Computed values

Ca (100)/Ba<sub>3</sub>GeO (010) by r²SCAN+rVV10 with HSE06 band edges (remark: this method failed a lab check: a barrier's change between two metals on one substrate) -> Φ<sub>Bn</sub> 0.0501 eV, Φ<sub>Bp</sub> 0.530 eV
hexagonal Co (0001)/B<sub>2</sub>O<sub>3</sub> (01-11) by r²SCAN+rVV10 with HSE06 band edges (remark: this method failed a lab check: a barrier's change between two metals on one substrate) -> Φ<sub>Bn</sub> 3.29 eV, Φ<sub>Bp</sub> 5.22 eV
TiN (100)/InSbS<sub>3</sub> (001) by r²SCAN+rVV10 with HSE06 band edges (remark: this method failed a lab check: a barrier's change between two metals on one substrate) -> Φ<sub>Bn</sub> 0.128 eV, Φ<sub>Bp</sub> 2.02 eV
ZrN (100)/B (01-12) by r²SCAN+rVV10 with HSE06 band edges (remark: this method failed a lab check: a barrier's change between two metals on one substrate) -> Φ<sub>Bn</sub> 1.86 eV, Φ<sub>Bp</sub> 0.193 eV
NiGe (011)/Se (10-10) by r²SCAN+rVV10 with HSE06 band edges (remark: this method failed a lab check: a barrier's change between two metals on one substrate) -> Φ<sub>Bn</sub> 1.15 eV, Φ<sub>Bp</sub> 0.424 eV
I4/mcm CuAl2(110) on Fm-3m ZrO2(111) by r²SCAN+rVV10 with HSE06 band edges (remark: this method failed a lab check: a barrier's change between two metals on one substrate) -> Φ<sub>Bn</sub> 0.549 eV, Φ<sub>Bp</sub> 4.45 eV
P4/nmm TaMoN(001) on I-4 ZnAl2Te4(100) by r²SCAN+rVV10 with HSE06 band edges (remark: this method failed a lab check: a barrier's change between two metals on one substrate) -> Φ<sub>Bn</sub> 1.47 eV, Φ<sub>Bp</sub> 0.729 eV
δ-NbN (100)/tetragonal HfO<sub>2</sub> (001) by r²SCAN+rVV10 with HSE06 band edges (remark: this method failed a lab check: a barrier's change between two metals on one substrate) -> Φ<sub>Bn</sub> 1.53 eV, Φ<sub>Bp</sub> 4.78 eV
monolayer MoSe2 on TiS2 by r²SCAN+rVV10 with HSE06 band edges (remark: this method failed a lab check: a barrier's change between two contacts, against spectra) -> Φ<sub>Bn</sub> 1.72 eV, Φ<sub>Bp</sub> 0.0847 eV
Cu<sub>3</sub>Au (111)/rhombohedral perovskite-type LaAlO<sub>3</sub> (10−10) interface by r²SCAN+rVV10 with HSE06 band edges -> Φ<sub>Bn</sub> 2.04 eV
YSe (100)/GaSb (110), fit 2 by r²SCAN+rVV10 with HSE06 band edges (remark: this method failed a lab check: a barrier's change between two metals on one substrate) -> Φ<sub>Bn</sub> 0.706 eV, Φ<sub>Bp</sub> -0.0919 eV
TaS<sub>2</sub>/1L SnS<sub>2</sub> junction by r²SCAN+rVV10 with HSE06 band edges (remark: this method failed a lab check: a barrier's change between two contacts, against spectra) -> Φ<sub>Bn</sub> 1.09 eV, Φ<sub>Bp</sub> 1.37 eV
Rh (110)/1L MoSe<sub>2</sub> junction by r²SCAN+rVV10 with HSE06 band edges (remark: this method failed a lab check: a barrier's change between two contacts, against spectra) -> Φ<sub>Bn</sub> 0.863 eV, Φ<sub>Bp</sub> 0.942 eV
TaB<sub>2</sub> (10-12)/FeGa<sub>3</sub> (001) by r²SCAN+rVV10 with HSE06 band edges (remark: this method failed a lab check: a barrier's change between two metals on one substrate) -> Φ<sub>Bn</sub> 0.576 eV, Φ<sub>Bp</sub> 0.345 eV
Ta<sub>2</sub>Se<sub>3</sub> (10-1)/Ba<sub>2</sub>ZnN<sub>2</sub> (101) by r²SCAN+rVV10 with HSE06 band edges (remark: this method failed a lab check: a barrier's change between two metals on one substrate) -> Φ<sub>Bn</sub> 0.809 eV, Φ<sub>Bp</sub> 0.375 eV
MoSi<sub>2</sub> (110)/1L SnS junction by r²SCAN+rVV10 with HSE06 band edges (remark: this method failed a lab check: a barrier's change between two contacts, against spectra) -> Φ<sub>Bn</sub> 0.675 eV, Φ<sub>Bp</sub> 1.46 eV